DFT results

When Mg- and W-codoped o-HfO2 (Pca2₁), Mg at 6.25% and W at 6.25% of the cation sublattice (stress-free, single Hf28Mg2W2O64 special quasirandom structure, collective polarization reversal through the Pbcm intermediate with oxygen crossing the cation planes) is calculated with HSE06 on r²SCAN+rVV10 geometries (remark: not checked against measurements), the transition-state energy for polarization switching, relative to the initial polar state is 177.4 meV per formula unit. We ran r²SCAN on Ho-doped polar orthorhombic HfO2 (Pca2₁) with Ho on 6.25% of cation sites and charge-compensating vacancies on 1.56% of O sites (stress-free, single Hf30Ho2O63 special quasirandom structure, collective polarization reversal through the Pbcm intermediate with oxygen crossing the cation planes) (remark: not checked against measurements) and found that its transition-state energy for polarization switching, relative to the initial polar state is 175.6 meV per formula unit, its energy difference between the reversed and initial states at fixed dopant positions is 3.2 meV per formula unit and its spontaneous polarization Ps (half the switched charge along c) is 68.4 μC/cm2. We ran PBEsol on wurtzite-structure AlN containing 8.33 at.% strontium and 8.33 at.% germanium relative to total cations (stress-free, one Al40Sr4Ge4N48 SQS, most favourable unconstrained ferroelectric reversal path identified in a cell of 48 f.u.) (remark: not checked against measurements) and found that its transition-state energy for polarization switching, relative to the initial polar state is 77.8 meV per formula unit. When Zn-doped polar orthorhombic ZrO2 (Pca2₁) with Zn on 3.12% of cation sites and charge-compensating vacancies on 1.56% of O sites (ε = -2% (biaxial), (001) film, Zr31ZnO63 SQS supercell, uniform P reversal, spacer and polar layers trading places) is calculated with r²SCAN+rVV10 (remark: not checked against measurements), the transition-state energy for polarization switching, relative to the initial polar state is 50.0 meV per formula unit, the energy difference between the reversed and initial states at fixed dopant positions is 25.1 meV per formula unit and the spontaneous polarization Ps (half the switched charge along c) is 56.9 μC/cm2. When Ti-substituted Pca2₁ HfO2, 6.25% of cation sites ((001)-oriented film at +1% biaxial strain, single Hf30Ti2O64 special quasirandom structure, lowest unconstrained polarization-switching path found for 32 formula units) is calculated with LDA (remark: not checked against measurements; the path passes a structure below both polar states; the saddle is unconfirmed), the transition-state energy for polarization switching, relative to the initial polar state is 26.8 meV per formula unit. We ran r²SCAN+rVV10 on polar orthorhombic ZrO2 (space group Pca2_1) with 6.25% of the cations replaced by Nb and 3.12% of the anions replaced by N (stress-free, one Zr30Nb2O62N2 SQS, most favourable unconstrained ferroelectric reversal path identified in a cell of 32 f.u.) (remark: not checked against measurements; its saddle is one of uniform reversal) and found that its transition-state energy for polarization switching, relative to the initial polar state is 36.0 meV per formula unit. We ran r²SCAN on wurtzite ZnS doped with 25% Mg on the cation sites (stress-free, one Zn36Mg12S48 SQS, most favourable unconstrained ferroelectric reversal path identified in a cell of 48 f.u.) (remark: not checked against measurements) and found that its transition-state energy for polarization switching, relative to the initial polar state is 70.5 meV per formula unit. We ran LDA on Sn-substituted Pca2₁ ZrO2, 6.25% of cation sites (ε = +2% (biaxial), (001) film, Zr30Sn2O64 SQS supercell, uniform P reversal, spacer and polar layers trading places) (remark: not checked against measurements) and found that its transition-state energy for polarization switching, relative to the initial polar state is 18.2 meV per formula unit, its energy difference between the reversed and initial states at fixed dopant positions is 0.0 meV per formula unit and its spontaneous polarization Ps (half the switched charge along c) is 46.9 μC/cm2.